Task: estimate the r²SCAN result for Ti3W4 (R-3m).
Answer: computed band gap 0.00 eV

Task: estimate the GGA-PBEsol result for the (001) surface of LiUN2 (I41/amd) (11.0 Å film).
Answer: work function 1.81 eV